Calculated properties

When single-layer GaS in contact with AuAl2 (111) is calculated with r²SCAN+rVV10 with HSE06 band edges (remark: this method failed a lab check: a barrier's change between two contacts, against spectra), the barrier height ΦBn is 0.589 eV and the barrier height ΦBp is 2.69 eV. We ran r²SCAN+rVV10 on a B2 ErMg (110)/zinc-blende AlSb (110) junction (remark: this method failed a lab check: work of separation) and found that its work of separation (WoS) is 1.72 J/m^2. We ran r²SCAN+rVV10 on a tetragonal InGaP2 (112) [zincblende (110)]/cubic Cu3NbSe4 (110) junction and found that its work of separation (WoS) is 0.888 J/m^2, its minimum distance across the interface d_min is 2.19 Å and its interface dipole potential is 0.208 eV. When antifluorite Li2O (111) with a trigonal SiO2 (10-10) overlayer is calculated with r²SCAN+rVV10 with HSE06 band edges, the VBO (film relative to the substrate) is -1.58 eV and the CBO (film relative to the substrate) is -0.378 eV. When the (20-21) surface plane of Y2Ga7 [P-3m1] is calculated with DFT (r2SCAN), the electron work function is 3.9 eV. When a fcc Al (111)/tetragonal Ti5Si4 (001) junction is calculated with r²SCAN+rVV10, the work of separation (WoS) is 2.82 J/m^2, the minimum distance across the interface d_min is 2.46 Å and the contact potential difference Φ(film) − Φ(substrate) is -0.00648 eV. We ran r²SCAN+rVV10 on Pm-3m BaSnO3(100) on P4/nmm SnO(001) and found that its work of separation (WoS) is 0.969 J/m^2, its minimum distance across the interface d_min is 2.06 Å and its interface dipole potential is 0.0446 eV. When Pm-3m TbMg(100) on Fm-3m Cu(100) is calculated with r²SCAN+rVV10, the work of separation (WoS) is 2.73 J/m^2, the minimum distance across the interface d_min is 2.60 Å and the contact potential difference Φ(film) − Φ(substrate) is -1.66 eV. When a fcc Pb (111)/cubic SiC2N4 (111) stack is calculated with r²SCAN+rVV10 with HSE06 band edges (remark: this method failed a lab check: a barrier's change between two metals on one substrate), the barrier height ΦBn is 3.20 eV and the barrier height ΦBp is 2.36 eV. We ran r²SCAN+rVV10 on Fm-3m LuS(100) on R-3m NaErS2(10-14) and found that its minimum distance across the interface d_min is 2.77 Å and its interface dipole potential is -0.371 eV. When a half-Heusler TmNiSb (110)/cubic Ge (110) junction, coincidence cell 2 is calculated with r²SCAN+rVV10, the work of separation (WoS) is 1.80 J/m^2, the minimum distance across the interface d_min is 2.34 Å and the interface dipole potential is -0.921 eV. We ran HSE06 + spin-orbit coupling on GaSb/AlSb on In0.85Ga0.15As(110) and found that its CBO (second layer relative to the first layer) is 0.0630 eV, its VBO (first layer relative to the second layer) is 0.417 eV, its calculated band gap Eg of the first layer is 0.654 eV and its calculated band gap Eg of the second layer is 1.13 eV. As measured, the interface of GaSb with AlSb has a conduction band offset of 0.5 eV (AlSb's edge is the higher, superlattice) and a valence band offset of 0.4 eV (GaSb's edge is the higher, 300 K). We ran HSE06 + spin-orbit coupling on Ge/In0.375Ga0.625P on Hg0.1875Zn0.8125Se(110) and found that its VBO (first layer relative to the second layer) is 0.941 eV, its calculated band gap Eg of the first layer is 0.404 eV and its calculated band gap Eg of the second layer is 1.60 eV. We ran r²SCAN+rVV10 on Fm-3m NiSi2(111) on R-3m RbTmS2(0001) and found that its minimum distance across the interface d_min is 3.72 Å and its interface dipole potential is 3.13 eV. When a rhombohedral GeTe (11-20)/tetragonal Ba2ZrO4 (001) junction is calculated with r²SCAN+rVV10, the work of separation (WoS) is 0.723 J/m^2, the minimum distance across the interface d_min is 1.76 Å and the interface dipole potential is 1.81 eV. We ran r²SCAN+rVV10 on a tetragonal WSi2 (001)/trigonal ZrSe2 (0001) junction (remark: this method failed a lab check: work of separation) and found that its work of separation (WoS) is 0.757 J/m^2. When Fm-3m Ag(111) on Fd-3m MgSc2S4(110) is calculated with r²SCAN+rVV10 with HSE06 band edges (remark: this method failed a lab check: a barrier's change between two metals on one substrate), the barrier height ΦBn is 0.388 eV and the barrier height ΦBp is 2.22 eV. When a rock-salt ErAs (100)/cubic CdSe (100) junction, coincidence cell 2 is calculated with r²SCAN+rVV10 (remark: this method failed a lab check: work of separation), the work of separation (WoS) is 0.619 J/m^2. We ran DFT (r2SCAN) on OsTi on amorphous ZrO2 (remark: a learned potential made the glass; this method failed a lab check: effective work function on HfO₂) and found that its effective work function is 3.92 eV. We ran r²SCAN+rVV10 on TiN(001) on YAlO3(010) (orthorhombic perovskite structure) and found that its equilibrium interface separation deq is 1.95 Å. When a hexagonal Zr (10-10)/tetragonal YSi2 (103) junction, coincidence cell 2 is calculated with r²SCAN+rVV10, the work of separation (WoS) is 2.88 J/m^2, the minimum distance across the interface d_min is 2.58 Å and the contact potential difference Φ(film) − Φ(substrate) is -0.524 eV. We ran r²SCAN+rVV10 on the TiAl (101)–fluorite-type CaF2 (110) interface (remark: this method failed a lab check: a work of adhesion's change between two substrates) and found that its interfacial cleavage energy is 0.680 J/m^2, its work of adhesion (lesser of the work of separation and twice the metal surface energy) is 0.685 J/m^2 and its contact angle θ is 132 degrees. We ran r²SCAN+rVV10 on a L12 ScRh3 (111)/tetragonal FePt (101) junction and found that its work of separation (WoS) is 4.35 J/m^2, its minimum distance across the interface d_min is 2.58 Å and its contact potential difference Φ(film) − Φ(substrate) is -0.437 eV. We ran r²SCAN+rVV10 with HSE06 band edges on a C15 ScNi2 (111)/hexagonal K3P (0001) stack (remark: this method failed a lab check: a barrier's change between two metals on one substrate) and found that its barrier height ΦBn is 0.228 eV and its barrier height ΦBp is 0.645 eV. When an orthorhombic YSi (010)/rhombohedral Al2O3 (01-12) stack is calculated with r²SCAN+rVV10 with HSE06 band edges (remark: this method failed a lab check: a barrier's change between two metals on one substrate), the barrier height ΦBn is 2.62 eV and the barrier height ΦBp is 5.58 eV. When Ga3Ba on amorphous SiO2 is calculated with r²SCAN with HSE06 band edges (remark: a learned potential made the glass; doubtful), the barrier height ΦBp is 6.43 eV. We ran DFT (r2SCAN) on Mg on Si(001) and found that its interfacial energy σ is 0.758 J/m^2. When orthorhombic La3TaO7 (110) with a cubic CeO2 (111) overlayer is calculated with r²SCAN+rVV10 with HSE06 band edges, the VBO (film relative to the substrate) is -0.823 eV and the CBO (film relative to the substrate) is -2.27 eV. We ran r²SCAN+rVV10 on R-3m PdCoO2(0001) on R-3m Ba3Nb2O8(0001) and found that its minimum distance across the interface d_min is 2.14 Å and its interface dipole potential is 3.41 eV. When KTaO3/LaScO3 (substrate: PbSnO3(001)) is calculated with a dielectric-dependent hybrid + spin-orbit coupling, the VBO (first layer relative to the second layer) is 0.0891 eV, the calculated band gap Eg of the first layer is 3.60 eV and the calculated band gap Eg of the second layer is 6.15 eV. When a tetragonal SnO2 (100)/zircon-type TaBO4 (110) junction is calculated with r²SCAN+rVV10, the work of separation (WoS) is 1.90 J/m^2, the minimum distance across the interface d_min is 1.92 Å and the interface dipole potential is -0.975 eV. When a fcc Ag (100)/tetragonal AgLaOS (102) junction is calculated with r²SCAN+rVV10 (remark: this method failed a lab check: work of separation), the work of separation (WoS) is 1.20 J/m^2.